Cs1 I2 K1 [Fm-3m, #225] by DD-RSH-CAM with spin-orbit coupling → calculated bandgap difference (lowest direct − fundamental, DD-RSH-CAM) 0.00 eV
Sn1 Th3 [Pm-3m, #221] by DFT-PBE → E_f -0.31 eV/atom
Ag3 Cs1 Mg1 Te3 [Pmm2, #25] by r2SCAN+rVV10 → calculated density 6.01 g/cm^3, crystal binding energy relative to isolated atoms 3.03 eV/atom
Gd1 O1 P1 Zn1 [R-3m, #166] by hybrid DFT (HSE06) → calculated E_gap 2.06 eV